{"formula": "clean alpha-Al₂O₃ (0001)", "case": "ordered monolayer of the thiol C6HF5S (R-SH → RS* + H*, R = pentafluorophenyl, H* on a surface anion), 2.04 molecules/nm², 2 per cell", "xc": "rev-vdW-DF2", "remark": "this kind of calculation missed its lab check; a surface atom has sunk, which raises the work function, and another form may be as low", "monolayer thickness (from the uncoated surface's top atom to the molecules', not counting H) [Å]": 4.5}
{"formula": "unmodified copper (100)", "case": "ordered monolayer of the alkyne C20H38 (R-C≡CH → RCC* + ½ H2, R = octadecyl), 4.51 molecules/nm², 2 per cell", "xc": "rev-vdW-DF2", "remark": "this kind of calculation missed its lab check", "monolayer thickness (from the uncoated surface's top atom to the molecules', not counting H) [Å]": 19.8}
{"formula": "unmodified tungsten (110)", "case": "ordered monolayer of the alcohol C8H18O (R-OH → RO* + ½ H2, R = octyl), 3.54 molecules/nm², 1 per cell", "xc": "rev-vdW-DF2", "remark": "this kind of calculation missed its lab check", "monolayer thickness (from the uncoated surface's top atom to the molecules', not counting H) [Å]": 8.3}
{"formula": "bare monoclinic WO3(001)", "case": "ordered monolayer of the amine C6H7N (R-NH2 → RNH2*, R = phenyl), 3.69 molecules per nm², 2 per cell", "xc": "rev-vdW-DF2", "remark": "this kind of calculation missed its lab check", "monolayer thickness (from the uncoated surface's top atom to the molecules', not counting H) [Å]": 3.2}
{"formula": "HfO₂(-111) (monoclinic, clean surface)", "case": "ordered monolayer of the phosphonic acid C11H26NO3P (R-PO(OH)2 → RPO3H* + H*, R = 11-aminoundecyl, H* on a surface anion), 2.29 molecules/nm², 1 per cell", "xc": "rev-vdW-DF2", "remark": "this kind of calculation missed its lab check; protons moved, so the layer isn't quite the equation's product", "monolayer thickness (from the uncoated surface's top atom to the molecules', not counting H) [Å]": 8.3}
{"formula": "unmodified ruthenium (0001)", "case": "ordered monolayer of the carboxylic acid C12H24O2 (R-COOH → RCOO* + ½ H2, R = undecyl), 5.29 molecules/nm², 1 per cell", "xc": "rev-vdW-DF2", "remark": "this kind of calculation missed its lab check", "monolayer thickness (from the uncoated surface's top atom to the molecules', not counting H) [Å]": 16.3}
{"formula": "bare TiN(100)", "case": "ordered monolayer of the carboxylic acid C11H5F17O2 (R-COOH → RCOO* + ½ H2, R = 1H,1H,2H,2H-perfluorodecyl), 3.2 molecules per nm², 2 per cell", "xc": "rev-vdW-DF2", "remark": "this kind of calculation missed its lab check", "monolayer thickness (from the uncoated surface's top atom to the molecules', not counting H) [Å]": 14.7}
{"formula": "unmodified gold (111)", "case": "ordered monolayer of the phosphonic acid C10H6F17O3P (R-PO(OH)2 → RPO3H* + ½ H2, R = 1H,1H,2H,2H-perfluorodecyl), 3.43 molecules/nm², 1 per cell", "xc": "rev-vdW-DF2", "remark": "this kind of calculation missed its lab check; without the herringbone reconstruction", "monolayer thickness (from the uncoated surface's top atom to the molecules', not counting H) [Å]": 15.0}
{"formula": "bare Mo(110)", "case": "ordered monolayer of the thiol C6H6S (R-SH → RS* + ½ H2, R = phenyl), 4.77 molecules per nm², 2 per cell", "xc": "rev-vdW-DF2", "remark": "this kind of calculation missed its lab check", "monolayer thickness (from the uncoated surface's top atom to the molecules', not counting H) [Å]": 6.3}
{"formula": "unmodified Cu₂O (111) surface", "case": "ordered monolayer of the carboxylic acid C9H18O2 (R-COOH → RCOO* + H*, R = octyl, H* on a surface anion), 4.84 molecules/nm², 3 per cell", "xc": "rev-vdW-DF2", "remark": "this kind of calculation missed its lab check; a non-stoichiometric surface may be more stable; not every molecule is bonded to the surface; protons moved, so the layer isn't quite the equation's product; includes a rearrangement of the surface", "monolayer thickness (from the uncoated surface's top atom to the molecules', not counting H) [Å]": 10.6}
{"formula": "(101)-oriented α-cristobalite SiO₂ with 4.9 × 10¹⁴ single ≡Si-OH groups per cm²", "case": "ordered monolayer of the silanetriol C11H27NO3Si (O-H* + R-Si(OH)3 → O-Si(OH)2R* + H2O, R = 11-aminoundecyl), 4.9 molecules/nm², 2 per cell", "xc": "rev-vdW-DF2", "remark": "this kind of calculation missed its lab check; the silanes aren't cross-linked", "monolayer thickness (from the uncoated surface's top atom to the molecules', not counting H) [Å]": 14.9}
{"formula": "clean anatase TiO₂(101) surface", "case": "ordered monolayer of the carboxylic acid C3H6O2 (R-COOH → RCOO* + H*, R = ethyl, H* on a surface anion), 5.17 molecules/nm², 2 per cell", "xc": "rev-vdW-DF2", "remark": "this kind of calculation missed its lab check; protons moved, so the layer isn't quite the equation's product", "monolayer thickness (from the uncoated surface's top atom to the molecules', not counting H) [Å]": 4.8}